DFT results

compound  system  functional  remark  result
reaction TaBr5(g) + 7/3 [AlCl3]2(g) + 7 H2(g) → Al3Ta(s) + 5/3 AlBr3(g) + 14 HCl(g)  -  r²SCAN+rVV10//rev-vdW-DF2  this method missed its lab check, putting depositions too far uphill  ZPE-uncorrected reaction energy (electronic energies only) 15.39 eV; reaction free energy at 200 °C with each gas at 1 bar 11.49 eV; reaction free energy at 300 °C with each gas at 1 bar 10.70 eV; reaction free energy at 400 °C with each gas at 1 bar 9.92 eV
fluorine-on-oxygen substitutional defect in amorphous indium-gallium-zinc oxide (In:Ga:Zn molar ratio of 10:1:1)  E_F = E_CBM, μ referenced to ½F₂ and ½O₂  HISS  a learned potential made the glass; not checked against measurements; some sites trap no further electrons  standard deviation of the site-dependent formation energy for the charge state q = +1 0.30 eV
surface reaction CH₃OH* + O* ⟶ CH₃O* + OH* on the Mo(111) slab  -  harmonic transition-state theory on optB88-vdW//rev-vdW-DF2  the same calculation in rev-vdW-DF2 missed its lab check on barriers  log10 of the backward rate constant in site⁻¹ s⁻¹ at 300 °C and unit coverages 8.2
CH₃NH(a) → CH₃N(a) + H(a) on Al₃Sc(111)-Al/Sc  -  r²SCAN+rVV10//rev-vdW-DF2  not checked against measurements  Δ_rE for separately adsorbed species -0.78 eV